DFT results

At the PBEsol level, the alpha-Ta<sub>2</sub>C (01-13) surface [No. 164] shows a surface energy of 3.34 J m⁻².
According to r2SCAN, the Pd<sub>7</sub>Au<sub>5</sub> (20-1) surface [No. 12] has a surface energy of 1.37 J m⁻².
At the r2SCAN level, the (11-1) surface of Mg7Pd2Ga2 [C2/m] shows a surface energy of 0.90 J m⁻².
According to r2SCAN, the beta-Ag<sub>2</sub>CO<sub>3</sub> (10-11) surface (remark: perhaps lowered by a distortion) has a surface energy of 0.41 J m⁻².
At the r2SCAN level, the CoCuSb<sub>2</sub> (01-12) surface [No. 164] shows a surface energy of 0.84 J m⁻².
At the r2SCAN level, the Cs<sub>3</sub>Ta(O<sub>2</sub>)<sub>4</sub> (213) surface [No. 121] (remark: may be polar) shows a surface energy of 0.35 J m⁻².
According to r2SCAN, the (11-21) surface of Nb2Ni3Ga [P63/mmc] has a surface energy of 2.45 J m⁻².
According to r2SCAN, the CuGaTeS (20-1) surface [No. 9] has a surface energy of 0.41 J m⁻².
According to r2SCAN+rVV10, the TiMoTc (131) surface [No. 63] has a surface energy of 3.20 J m⁻².
According to r2SCAN+rVV10, the Bi<sub>2</sub>AsSe (0001) surface [No. 166] has a surface energy of 0.29 J m⁻².
At the r2SCAN level, the Ir<sub>2</sub>In<sub>3</sub> (11-20) surface [No. 164] shows a surface energy of 1.16 J m⁻².
At the r2SCAN level, the (110) surface of Ba3GaO [Pm-3m] shows a surface energy of 0.43 J m⁻².
At the r2SCAN level, the Hf<sub>14</sub>ZrReO<sub>32</sub> (10-1) surface [No. 1] shows a surface energy of 1.56 J m⁻².
According to r2SCAN+rVV10, the FeSn<sub>15</sub>Te<sub>16</sub> (20-1) surface [No. 42] has a surface energy of 0.34 J m⁻².
At the r2SCAN level, the Pt<sub>3</sub>Si<sub>4</sub> (10-1) surface [No. 12] shows a surface energy of 1.17 J m⁻².
At the r2SCAN+rVV10 level, the (001) surface of Ag2HgSnSeS3 [P1] (remark: may be polar) shows a surface energy of 0.47 J m⁻².